Calculations on an N atom (in C2H6N; bonded to 2 C, and to Ti of the surface) of the adsorbed product of the step SiH(NMe2)3 → SiH(NMe2)2* + NMe2* on bare TiN(100) surface (adsorbate coverage of 0.86 per nm²) with r2SCAN+rVV10 (remark: the program warned about the relaxation's electronic state; the product may have lower forms) yield a N–C bond length of 1.44 Å, a nitrogen–titanium bond distance to the surface of 1.94 Å and a vertical position with respect to the top non-H surface atom prior to adsorption of 2.1 Å.
With RPBE at r2SCAN's lattice, we obtain for C on O's site next to N on O's site in α-Al2O3 (R-3c) (charge +1, C1 symmetry) (remark: the ground state's spin is unsure) a N–C bond length at the defect of 1.388 Å.
Calculations on an N atom (in C3H11AlN; bonded to 3 C and Al) of reacted AlH3(NMe3) (split into C3H11AlN (on Mo) and H (on Mo)) on pristine molybdenum (110) substrate (adsorbate coverage of 0.89 per nm²) with r2SCAN+rVV10 (remark: other products may be lower) yield a N–C bond length of 1.48 Å, a N–Al bond length of 1.99 Å and a vertical position with respect to the top non-H surface atom prior to adsorption of 4.0 Å.
With r2SCAN+rVV10, we obtain for an N atom (bonded to 2 C and Si, and to Ga of the surface) of intact adsorbed SiH2(NEt2)2 on amorphous InGaZnO4 with 6.9 OH per nm² (coverage 0.43 per nm²) (remark: one small patch, and a learned potential made the glass; the surface is metastable, as it has a lower form; at best metastable, as a reacted form is lower; a bond of the surface opens) a N–C bond length of 1.50 Å, a N–Si bond length of 1.99 Å, a nitrogen–gallium bond distance to the surface of 1.99 Å and a vertical position with respect to the top non-H surface atom prior to adsorption of 0.9 Å.
With r2SCAN+rVV10, we obtain for an N atom (bonded to 2 C and Ta, and to Si of the surface) of intact adsorbed Ta(NtBu)(NEt2)3 on pristine (010) facet of Pnma NiSi (smallest lattice constant b) (adsorbate coverage of 0.44 per nm²) (remark: the thin slab distorts; the surface is metastable, as it has a lower form) a N–C bond length of 1.50 Å, a N–Ta bond length of 2.21 Å, a nitrogen–silicon bond distance to the surface of 1.93 Å and a vertical position with respect to the top non-H surface atom prior to adsorption of 2.0 Å.
Calculations on an N atom (bonded to 2 C and Hf; one of 2 alike) of intact adsorbed Hf(NMe2)4 on p(2×2) asymmetric-dimer phase of clean Si0.5Ge0.5(100) (adsorbate coverage of 0.82 per nm²) with r2SCAN+rVV10 (remark: one random arrangement of the alloy; a bond of the surface opens) yield a N–C bond length of 1.46 Å, a N–Hf bond length of 2.05 Å and a vertical position with respect to the top non-H surface atom prior to adsorption of 3.3 Å.
With r2SCAN+rVV10, we obtain for an N atom (in C4H12NSi; bonded to 2 C and Si, and to Ga of the surface) of reacted SiMe2(NMe2)2 (split into C4H12NSi (on Ga and O) and C2H6N (on Ga)) on bare β-Ga2O3(010) (coverage 0.73 per nm²) (remark: the surface is metastable, as it has a lower form; other products may be lower) a N–C bond length of 1.49 Å, a N–Si bond length of 1.84 Å, a nitrogen–gallium bond distance to the surface of 2.14 Å and a vertical position with respect to the top non-H surface atom prior to adsorption of 1.7 Å.